Relaxed structures from a DFT study of the reaction TiCl4 → TiCl3* + Cl* (dissociative adsorption) on bare Ag(111)

They can include metastable forms and reference structures, such as a clean host or a free molecule. Learned potentials proposed many of the starting structures, and made any amorphous part.

A slab (Ag64Cl4Ti), relaxed in r2SCAN+rVV10 with the first 32 atoms held:
69
Lattice="11.5303 0 0 -5.7651 9.9855 0 0 0 25" pbc="T T F"
Ag 0 1.664 6
Ag 2.883 1.664 6
Ag 5.765 1.664 6
Ag 8.648 1.664 6
Ag -1.441 4.161 6
Ag 1.441 4.161 6
Ag 4.324 4.161 6
Ag 7.206 4.161 6
Ag -2.883 6.657 6
Ag 0 6.657 6
Ag 2.883 6.657 6
Ag 5.765 6.657 6
Ag -4.324 9.153 6
Ag -1.441 9.153 6
Ag 1.441 9.153 6
Ag 4.324 9.153 6
Ag 1.441 0.832 8.354
Ag 4.324 0.832 8.354
Ag 7.206 0.832 8.354
Ag 10.089 0.832 8.354
Ag 0 3.329 8.354
Ag 2.883 3.329 8.354
Ag 5.765 3.329 8.354
Ag 8.648 3.329 8.354
Ag -1.441 5.825 8.354
Ag 1.441 5.825 8.354
Ag 4.324 5.825 8.354
Ag 7.206 5.825 8.354
Ag -2.883 8.321 8.354
Ag 0 8.321 8.354
Ag 2.883 8.321 8.354
Ag 5.765 8.321 8.354
Ag 2.875 0.002 10.69
Ag 5.755 0.003 10.69
Ag 8.64 0.004 10.696
Ag 11.525 0.002 10.69
Ag 1.433 2.502 10.699
Ag 4.317 2.503 10.7
Ag 7.198 2.501 10.696
Ag 10.082 2.501 10.696
Ag -0.006 4.996 10.7
Ag 2.875 4.997 10.72
Ag 5.757 4.996 10.699
Ag 8.64 5 10.69
Ag -1.451 7.495 10.69
Ag 1.435 7.493 10.7
Ag 4.314 7.492 10.7
Ag 7.201 7.494 10.69
Ag -0.017 1.658 13.034
Ag 2.875 1.651 13.028
Ag 5.762 1.66 13.037
Ag 8.639 1.669 13.047
Ag -1.462 4.165 13.037
Ag 1.421 4.159 13.045
Ag 4.327 4.159 13.045
Ag 7.211 4.164 13.035
Ag -2.891 6.663 13.044
Ag -0.025 6.67 13.029
Ag 2.872 6.675 13.046
Ag 5.771 6.671 13.029
Ag -4.331 9.157 13.043
Ag -1.452 9.157 13.044
Ag 1.426 9.171 13.035
Ag 4.319 9.168 13.036
Cl 1.137 3.86 15.9
Cl 4.72 4.054 15.897
Cl 2.757 7.064 15.9
Ti 2.873 4.993 16.689
Cl 2.876 4.993 18.87

A slab (Ag64Cl4Ti, net moment 0.7 μB), relaxed in r2SCAN+rVV10 with the first 32 atoms held:
69
Lattice="11.5303 0 0 -5.7651 9.9855 0 0 0 25" pbc="T T F"
Ag 0 1.664 6
Ag 2.883 1.664 6
Ag 5.765 1.664 6
Ag 8.648 1.664 6
Ag -1.441 4.161 6
Ag 1.441 4.161 6
Ag 4.324 4.161 6
Ag 7.206 4.161 6
Ag -2.883 6.657 6
Ag 0 6.657 6
Ag 2.883 6.657 6
Ag 5.765 6.657 6
Ag -4.324 9.153 6
Ag -1.441 9.153 6
Ag 1.441 9.153 6
Ag 4.324 9.153 6
Ag 1.441 0.832 8.354
Ag 4.324 0.832 8.354
Ag 7.206 0.832 8.354
Ag 10.089 0.832 8.354
Ag 0 3.329 8.354
Ag 2.883 3.329 8.354
Ag 5.765 3.329 8.354
Ag 8.648 3.329 8.354
Ag -1.441 5.825 8.354
Ag 1.441 5.825 8.354
Ag 4.324 5.825 8.354
Ag 7.206 5.825 8.354
Ag -2.883 8.321 8.354
Ag 0 8.321 8.354
Ag 2.883 8.321 8.354
Ag 5.765 8.321 8.354
Ag 2.875 0.001 10.688
Ag 5.755 0.002 10.687
Ag 8.64 0.003 10.695
Ag 11.526 0.002 10.687
Ag 1.434 2.504 10.701
Ag 4.317 2.505 10.701
Ag 7.198 2.501 10.695
Ag 10.083 2.501 10.694
Ag -0.004 4.995 10.7
Ag 2.875 4.996 10.728
Ag 5.756 4.995 10.7
Ag 8.64 5 10.687
Ag -1.45 7.495 10.688
Ag 1.437 7.492 10.701
Ag 4.313 7.491 10.701
Ag 7.202 7.494 10.689
Ag 2.875 1.647 13.023
Ag -0.019 1.655 13.029
Ag 5.765 1.656 13.032
Ag 8.639 1.669 13.045
Ag -1.466 4.165 13.032
Ag 1.416 4.158 13.047
Ag 4.331 4.157 13.047
Ag 7.215 4.164 13.032
Ag -2.891 6.664 13.042
Ag -0.03 6.673 13.025
Ag 2.873 6.676 13.043
Ag 5.776 6.673 13.024
Ag -4.33 9.157 13.041
Ag -1.452 9.157 13.043
Ag 1.424 9.173 13.031
Ag 4.322 9.172 13.031
Cl 1.099 3.888 15.797
Cl 4.714 4 15.797
Cl 2.807 7.117 15.767
Ti 2.874 5.018 16.617
Cl 2.858 5.164 18.806

A slab (Ag64Cl4Ti), relaxed in r2SCAN+rVV10 with the first 32 atoms held:
69
Lattice="11.5303 0 0 -5.7651 9.9855 0 0 0 25" pbc="T T F"
Ag 0 1.664 6
Ag 2.883 1.664 6
Ag 5.765 1.664 6
Ag 8.648 1.664 6
Ag -1.441 4.161 6
Ag 1.441 4.161 6
Ag 4.324 4.161 6
Ag 7.206 4.161 6
Ag -2.883 6.657 6
Ag 0 6.657 6
Ag 2.883 6.657 6
Ag 5.765 6.657 6
Ag -4.324 9.153 6
Ag -1.441 9.153 6
Ag 1.441 9.153 6
Ag 4.324 9.153 6
Ag 1.441 0.832 8.354
Ag 4.324 0.832 8.354
Ag 7.206 0.832 8.354
Ag 10.089 0.832 8.354
Ag 0 3.329 8.354
Ag 2.883 3.329 8.354
Ag 5.765 3.329 8.354
Ag 8.648 3.329 8.354
Ag -1.441 5.825 8.354
Ag 1.441 5.825 8.354
Ag 4.324 5.825 8.354
Ag 7.206 5.825 8.354
Ag -2.883 8.321 8.354
Ag 0 8.321 8.354
Ag 2.883 8.321 8.354
Ag 5.765 8.321 8.354
Ag 2.881 0.001 10.685
Ag 8.631 0.002 10.702
Ag 11.526 0.004 10.691
Ag 1.442 2.496 10.691
Ag 4.322 2.495 10.685
Ag 7.194 2.503 10.688
Ag 10.082 2.494 10.695
Ag 0 4.996 10.697
Ag 2.878 4.994 10.69
Ag 5.758 5.008 10.721
Ag 8.641 4.997 10.694
Ag -1.453 7.495 10.688
Ag 1.429 7.501 10.701
Ag 4.336 7.484 10.68
Ag 7.19 7.487 10.721
Ag 0.007 9.98 10.723
Ag 0.003 1.684 13.025
Ag 2.884 1.661 13.036
Ag 5.76 1.668 13.047
Ag 8.633 1.687 13.02
Ag 1.427 4.148 13.029
Ag 4.331 4.13 13.028
Ag -1.45 4.164 13.044
Ag 7.211 4.155 13.047
Ag -2.879 6.653 13.047
Ag -0.03 6.657 13.021
Ag 2.896 6.673 12.965
Ag 4.317 9.137 12.974
Ag -4.295 9.16 13.029
Ag -1.449 9.153 13.047
Ag 5.783 6.647 13.122
Ag 1.421 9.164 13.129
Cl 2.475 5.833 15.526
Ti 3.663 7.85 15.496
Cl 4.858 9.853 15.551
Cl 5.603 6.7 15.915
Cl 1.717 8.986 15.925

A slab (Ag64Cl4Ti), relaxed in r2SCAN+rVV10 with the first 32 atoms held:
69
Lattice="11.5303 0 0 -5.7651 9.9855 0 0 0 25" pbc="T T F"
Ag 0 1.664 6
Ag 2.883 1.664 6
Ag 5.765 1.664 6
Ag 8.648 1.664 6
Ag -1.441 4.161 6
Ag 1.441 4.161 6
Ag 4.324 4.161 6
Ag 7.206 4.161 6
Ag -2.883 6.657 6
Ag 0 6.657 6
Ag 2.883 6.657 6
Ag 5.765 6.657 6
Ag -4.324 9.153 6
Ag -1.441 9.153 6
Ag 1.441 9.153 6
Ag 4.324 9.153 6
Ag 1.441 0.832 8.354
Ag 4.324 0.832 8.354
Ag 7.206 0.832 8.354
Ag 10.089 0.832 8.354
Ag 0 3.329 8.354
Ag 2.883 3.329 8.354
Ag 5.765 3.329 8.354
Ag 8.648 3.329 8.354
Ag -1.441 5.825 8.354
Ag 1.441 5.825 8.354
Ag 4.324 5.825 8.354
Ag 7.206 5.825 8.354
Ag -2.883 8.321 8.354
Ag 0 8.321 8.354
Ag 2.883 8.321 8.354
Ag 5.765 8.321 8.354
Ag 2.868 0.009 10.68
Ag 5.76 0.001 10.703
Ag 11.512 0.005 10.721
Ag 1.428 2.511 10.722
Ag 4.318 2.504 10.709
Ag 7.202 2.497 10.689
Ag 10.082 2.501 10.694
Ag -2.886 4.996 10.689
Ag 0.009 5.002 10.733
Ag 2.875 4.965 10.666
Ag 5.753 5 10.707
Ag -1.445 7.492 10.703
Ag 1.411 7.506 10.653
Ag 4.344 7.509 10.666
Ag 7.196 7.49 10.709
Ag 2.879 9.973 10.732
Ag 2.874 6.663 12.831
Ag -0.013 1.672 13.05
Ag 2.868 1.662 13.046
Ag 5.76 1.669 13.038
Ag 8.644 1.673 13.045
Ag 7.225 4.149 13.022
Ag -1.452 4.158 13.045
Ag -2.89 6.659 13.038
Ag -4.33 9.166 13.046
Ag -1.479 9.175 13.025
Ag 4.322 4.136 13.056
Ag 1.437 4.169 13.126
Ag -0.035 6.662 13.061
Ag 5.784 6.671 13.056
Ag 1.42 9.18 13.061
Ag 4.314 9.153 13.124
Ti 2.881 6.647 15.449
Cl 4.926 5.468 15.495
Cl 0.839 7.826 15.505
Cl 1.76 4.699 15.908
Cl 4.006 8.591 15.911

A slab (Ag64Cl4Ti), relaxed in r2SCAN+rVV10 with the first 32 atoms held:
69
Lattice="11.5303 0 0 -5.7651 9.9855 0 0 0 25" pbc="T T F"
Ag 0 1.664 6
Ag 2.883 1.664 6
Ag 5.765 1.664 6
Ag 8.648 1.664 6
Ag -1.441 4.161 6
Ag 1.441 4.161 6
Ag 4.324 4.161 6
Ag 7.206 4.161 6
Ag -2.883 6.657 6
Ag 0 6.657 6
Ag 2.883 6.657 6
Ag 5.765 6.657 6
Ag -4.324 9.153 6
Ag -1.441 9.153 6
Ag 1.441 9.153 6
Ag 4.324 9.153 6
Ag 1.441 0.832 8.354
Ag 4.324 0.832 8.354
Ag 7.206 0.832 8.354
Ag 10.089 0.832 8.354
Ag 0 3.328 8.354
Ag 2.883 3.328 8.354
Ag 5.765 3.328 8.354
Ag 8.648 3.328 8.354
Ag -1.441 5.825 8.354
Ag 1.441 5.825 8.354
Ag 4.324 5.825 8.354
Ag 7.206 5.825 8.354
Ag -2.883 8.321 8.354
Ag 0 8.321 8.354
Ag 2.883 8.321 8.354
Ag 5.765 8.321 8.354
Ag 2.875 0.005 10.697
Ag 5.757 0.004 10.692
Ag 8.64 0.005 10.696
Ag 11.522 0.003 10.692
Ag 1.436 2.503 10.71
Ag 4.314 2.502 10.711
Ag 7.2 2.502 10.692
Ag 10.08 2.502 10.692
Ag -0.008 4.998 10.698
Ag 2.874 4.994 10.71
Ag 5.757 4.997 10.698
Ag 8.64 4.999 10.69
Ag -1.451 7.493 10.69
Ag 1.432 7.494 10.692
Ag 4.317 7.494 10.692
Ag 7.2 7.492 10.69
Ag -0.026 1.661 13.03
Ag 2.873 1.658 13.043
Ag 5.772 1.661 13.03
Ag 8.639 1.669 13.045
Ag -1.462 4.166 13.036
Ag 1.42 4.173 13.044
Ag 4.325 4.173 13.044
Ag 7.209 4.166 13.035
Ag -2.892 6.662 13.044
Ag -0.015 6.673 13.035
Ag 2.872 6.681 13.03
Ag 5.76 6.672 13.035
Ag -4.34 9.148 13.033
Ag -1.444 9.15 13.035
Ag 1.433 9.161 13.044
Ag 4.312 9.159 13.045
Cl 2.839 1.236 15.896
Cl 4.676 4.305 15.915
Cl 1.1 4.36 15.915
Ti 2.872 3.296 16.716
Cl 2.87 3.282 18.897

A slab (Ag64Cl4Ti, net moment 0.7 μB), relaxed in r2SCAN+rVV10 with the first 32 atoms held:
69
Lattice="11.5303 0 0 -5.7651 9.9855 0 0 0 25" pbc="T T F"
Ag 0 1.664 6
Ag 2.883 1.664 6
Ag 5.765 1.664 6
Ag 8.648 1.664 6
Ag -1.441 4.161 6
Ag 1.441 4.161 6
Ag 4.324 4.161 6
Ag 7.206 4.161 6
Ag -2.883 6.657 6
Ag 0 6.657 6
Ag 2.883 6.657 6
Ag 5.765 6.657 6
Ag -4.324 9.153 6
Ag -1.441 9.153 6
Ag 1.441 9.153 6
Ag 4.324 9.153 6
Ag 1.441 0.832 8.354
Ag 4.324 0.832 8.354
Ag 7.206 0.832 8.354
Ag 10.089 0.832 8.354
Ag 0 3.328 8.354
Ag 2.883 3.328 8.354
Ag 5.765 3.328 8.354
Ag 8.648 3.328 8.354
Ag -1.441 5.825 8.354
Ag 1.441 5.825 8.354
Ag 4.324 5.825 8.354
Ag 7.206 5.825 8.354
Ag -2.883 8.321 8.354
Ag 0 8.321 8.354
Ag 2.883 8.321 8.354
Ag 5.765 8.321 8.354
Ag 2.876 0.006 10.699
Ag 5.757 0.003 10.691
Ag 8.64 0.004 10.694
Ag 11.524 0.003 10.691
Ag 1.438 2.503 10.716
Ag 4.313 2.503 10.716
Ag 7.2 2.501 10.691
Ag 10.081 2.502 10.691
Ag -0.006 4.996 10.698
Ag 2.875 4.992 10.717
Ag 5.756 4.995 10.699
Ag 8.641 4.999 10.688
Ag -1.451 7.492 10.688
Ag 1.433 7.493 10.691
Ag 4.318 7.493 10.691
Ag 7.202 7.492 10.688
Ag -0.032 1.656 13.025
Ag 2.874 1.657 13.045
Ag 5.779 1.656 13.027
Ag 8.64 1.666 13.045
Ag -1.466 4.165 13.031
Ag 1.417 4.173 13.048
Ag 4.329 4.172 13.049
Ag 7.214 4.164 13.031
Ag -2.891 6.662 13.041
Ag -0.017 6.677 13.03
Ag 2.873 6.687 13.025
Ag 5.764 6.675 13.03
Ag -4.341 9.145 13.03
Ag -1.441 9.146 13.031
Ag 1.435 9.16 13.045
Ag 4.312 9.159 13.045
Cl 2.845 1.216 15.77
Cl 1.047 4.395 15.79
Cl 4.668 4.376 15.803
Ti 2.85 3.316 16.621
Cl 2.827 3.17 18.809

A slab (Ag64Cl4Ti), relaxed in r2SCAN+rVV10 with the first 32 atoms held:
69
Lattice="11.5303 0 0 -5.7651 9.9855 0 0 0 25" pbc="T T F"
Ag 0 1.664 6
Ag 2.883 1.664 6
Ag 5.765 1.664 6
Ag 8.648 1.664 6
Ag -1.441 4.161 6
Ag 1.441 4.161 6
Ag 4.324 4.161 6
Ag 7.206 4.161 6
Ag -2.883 6.657 6
Ag 0 6.657 6
Ag 2.883 6.657 6
Ag 5.765 6.657 6
Ag -4.324 9.153 6
Ag -1.441 9.153 6
Ag 1.441 9.153 6
Ag 4.324 9.153 6
Ag 1.441 0.832 8.354
Ag 4.324 0.832 8.354
Ag 7.206 0.832 8.354
Ag 10.089 0.832 8.354
Ag 0 3.329 8.354
Ag 2.883 3.329 8.354
Ag 5.765 3.329 8.354
Ag 8.648 3.329 8.354
Ag -1.441 5.825 8.354
Ag 1.441 5.825 8.354
Ag 4.324 5.825 8.354
Ag 7.206 5.825 8.354
Ag -2.883 8.321 8.354
Ag 0 8.321 8.354
Ag 2.883 8.321 8.354
Ag 5.765 8.321 8.354
Ag 2.881 0.001 10.681
Ag 11.526 0.002 10.687
Ag 1.438 2.499 10.688
Ag 4.317 2.504 10.69
Ag 7.2 2.511 10.703
Ag 10.086 2.498 10.686
Ag -0.004 5.012 10.704
Ag 2.88 5.004 10.712
Ag 5.765 4.994 10.669
Ag 8.632 4.991 10.703
Ag -1.436 7.488 10.71
Ag 1.438 7.491 10.72
Ag 4.313 7.485 10.713
Ag 7.196 7.492 10.692
Ag 0.004 9.982 10.71
Ag 2.864 9.978 10.703
Ag -0.005 1.668 13.044
Ag 2.872 1.663 13.032
Ag 5.75 1.68 13.044
Ag 8.65 1.679 13.024
Ag 1.428 4.134 13.017
Ag -1.453 4.151 13.024
Ag 4.338 4.157 13.042
Ag 5.775 6.647 13.048
Ag -2.903 6.662 13.043
Ag -4.328 9.164 13.031
Ag -1.474 9.172 13.033
Ag 4.34 9.179 13.017
Ag 7.188 4.171 13.078
Ag -0.059 6.633 13.069
Ag 2.929 6.629 13.071
Ag 1.432 9.217 13.069
Cl 1.449 7.485 15.057
Ti 5.641 5.032 15.481
Cl 3.805 3.994 16.106
Cl 7.466 3.969 16.109
Cl 5.648 7.149 16.082

A slab (Ag64Cl4Ti), relaxed in r2SCAN+rVV10 with the first 32 atoms held:
69
Lattice="11.5303 0 0 -5.7651 9.9855 0 0 0 25" pbc="T T F"
Ag 0 1.664 6
Ag 2.883 1.664 6
Ag 5.765 1.664 6
Ag 8.648 1.664 6
Ag -1.441 4.161 6
Ag 1.441 4.161 6
Ag 4.324 4.161 6
Ag 7.206 4.161 6
Ag -2.883 6.657 6
Ag 0 6.657 6
Ag 2.883 6.657 6
Ag 5.765 6.657 6
Ag -4.324 9.153 6
Ag -1.441 9.153 6
Ag 1.441 9.153 6
Ag 4.324 9.153 6
Ag 1.441 0.832 8.354
Ag 4.324 0.832 8.354
Ag 7.206 0.832 8.354
Ag 10.089 0.832 8.354
Ag 0 3.329 8.354
Ag 2.883 3.329 8.354
Ag 5.765 3.329 8.354
Ag 8.648 3.329 8.354
Ag -1.441 5.825 8.354
Ag 1.441 5.825 8.354
Ag 4.324 5.825 8.354
Ag 7.206 5.825 8.354
Ag -2.883 8.321 8.354
Ag 0 8.321 8.354
Ag 2.883 8.321 8.354
Ag 5.765 8.321 8.354
Ag 2.877 0.015 10.709
Ag 5.764 0.001 10.684
Ag 8.647 0.008 10.678
Ag 11.519 0.011 10.723
Ag -1.438 2.496 10.715
Ag 1.438 2.498 10.706
Ag 4.308 2.494 10.709
Ag 7.2 2.498 10.69
Ag 0.002 4.99 10.714
Ag 2.867 4.997 10.724
Ag 5.759 4.996 10.684
Ag 8.64 4.997 10.687
Ag -1.446 7.495 10.689
Ag 1.434 7.486 10.679
Ag 4.309 7.497 10.709
Ag 7.201 7.493 10.683
Ag 5.777 1.666 13.043
Ag 8.616 1.671 13.046
Ag -1.48 4.183 13.035
Ag 4.348 4.173 13.021
Ag 7.199 4.168 13.043
Ag -2.894 6.66 13.043
Ag -0.023 6.681 13.044
Ag 5.763 6.658 13.03
Ag -4.323 9.127 13.021
Ag -1.437 9.143 13.043
Ag 1.43 9.161 12.991
Ag 2.931 1.637 13.067
Ag -0.052 1.651 13.056
Ag 1.428 4.212 13.056
Ag 2.876 6.678 13.078
Ag 4.305 9.149 13.076
Cl 1.433 2.498 15.058
Ti 2.279 8.687 15.484
Cl 2.369 6.524 15.952
Cl 4.182 9.718 15.952
Cl 0.55 9.668 16.404

A slab (Ag64Cl4Ti), relaxed in r2SCAN+rVV10 with the first 32 atoms held:
69
Lattice="11.5303 0 0 -5.7651 9.9855 0 0 0 25" pbc="T T F"
Ag 0 1.664 6
Ag 2.883 1.664 6
Ag 5.765 1.664 6
Ag 8.648 1.664 6
Ag -1.441 4.161 6
Ag 1.441 4.161 6
Ag 4.324 4.161 6
Ag 7.206 4.161 6
Ag -2.883 6.657 6
Ag 0 6.657 6
Ag 2.883 6.657 6
Ag 5.765 6.657 6
Ag -4.324 9.153 6
Ag -1.441 9.153 6
Ag 1.441 9.153 6
Ag 4.324 9.153 6
Ag 1.441 0.832 8.354
Ag 4.324 0.832 8.354
Ag 7.206 0.832 8.354
Ag 10.089 0.832 8.354
Ag 0 3.329 8.354
Ag 2.883 3.329 8.354
Ag 5.765 3.329 8.354
Ag 8.648 3.329 8.354
Ag -1.441 5.825 8.354
Ag 1.441 5.825 8.354
Ag 4.324 5.825 8.354
Ag 7.206 5.825 8.354
Ag -2.883 8.321 8.354
Ag 0 8.321 8.354
Ag 2.883 8.321 8.354
Ag 5.765 8.321 8.354
Ag 2.874 0.001 10.688
Ag 5.747 0.013 10.656
Ag 8.656 0.012 10.662
Ag 11.521 0.001 10.698
Ag 1.438 2.516 10.704
Ag 4.324 2.506 10.73
Ag 7.197 2.488 10.712
Ag 10.08 2.503 10.694
Ag 0.005 5.002 10.731
Ag 2.881 4.993 10.721
Ag 5.749 4.993 10.708
Ag 8.642 4.996 10.683
Ag -1.438 7.49 10.701
Ag 1.442 7.467 10.684
Ag 4.305 7.49 10.721
Ag 7.201 7.492 10.684
Ag 1.438 9.172 12.905
Ag 2.866 1.64 13.024
Ag -0.018 1.659 13.035
Ag -1.466 4.167 13.04
Ag 7.219 4.165 13.036
Ag -2.897 6.66 13.033
Ag 5.783 6.676 13.027
Ag -4.336 9.156 13.041
Ag -1.458 9.165 13.032
Ag 5.777 1.64 13.094
Ag 8.647 1.668 13.051
Ag 1.383 4.136 13.073
Ag 4.379 4.131 13.065
Ag -0.027 6.691 13.09
Ag 2.872 6.721 13.074
Ag 4.316 9.174 13.07
Cl 2.896 4.976 15.056
Ti 1.109 9.202 15.482
Cl 5.832 1.086 16.045
Cl -0.055 7.39 15.99
Cl 3.181 9.141 16.215

A slab (Ag64Cl4Ti), relaxed in r2SCAN+rVV10 with the first 32 atoms held:
69
Lattice="11.5303 0 0 -5.7651 9.9855 0 0 0 25" pbc="T T F"
Ag 0 1.664 6
Ag 2.883 1.664 6
Ag 5.765 1.664 6
Ag 8.648 1.664 6
Ag -1.441 4.161 6
Ag 1.441 4.161 6
Ag 4.324 4.161 6
Ag 7.206 4.161 6
Ag -2.883 6.657 6
Ag 0 6.657 6
Ag 2.883 6.657 6
Ag 5.765 6.657 6
Ag -4.324 9.153 6
Ag -1.441 9.153 6
Ag 1.441 9.153 6
Ag 4.324 9.153 6
Ag 1.441 0.832 8.354
Ag 4.324 0.832 8.354
Ag 7.206 0.832 8.354
Ag 10.089 0.832 8.354
Ag 0 3.328 8.354
Ag 2.883 3.328 8.354
Ag 5.765 3.328 8.354
Ag 8.648 3.328 8.354
Ag -1.441 5.825 8.354
Ag 1.441 5.825 8.354
Ag 4.324 5.825 8.354
Ag 7.206 5.825 8.354
Ag -2.883 8.321 8.354
Ag 0 8.321 8.354
Ag 2.883 8.321 8.354
Ag 5.765 8.321 8.354
Ag 2.881 0.005 10.675
Ag 1.439 2.497 10.683
Ag 4.319 2.503 10.693
Ag 7.2 2.497 10.678
Ag 10.082 2.501 10.699
Ag -0.004 4.995 10.69
Ag 2.884 5.006 10.726
Ag 5.748 5.001 10.679
Ag 8.643 4.995 10.682
Ag -1.451 7.494 10.693
Ag 1.443 7.495 10.707
Ag 4.32 7.494 10.728
Ag 7.2 7.489 10.7
Ag 0.009 9.982 10.714
Ag 2.875 9.979 10.712
Ag 5.744 9.98 10.711
Ag -0.001 1.688 13.039
Ag 2.87 1.661 13.024
Ag 5.76 1.68 13.047
Ag 8.637 1.699 13.026
Ag 1.415 4.145 13.027
Ag 7.204 4.162 12.99
Ag -0.032 6.646 13.021
Ag -4.308 9.171 13.023
Ag -1.469 9.159 13.037
Ag 4.33 4.148 13.07
Ag -1.455 4.168 13.053
Ag 2.869 6.591 13.061
Ag 5.786 6.645 13.052
Ag -2.877 6.651 13.055
Ag 1.37 9.189 13.067
Ag 4.377 9.203 13.063
Cl 2.878 8.314 15.032
Ti 6.399 4.65 15.487
Cl 4.431 3.735 15.943
Cl 6.385 6.822 15.912
Cl 8.054 3.607 16.468
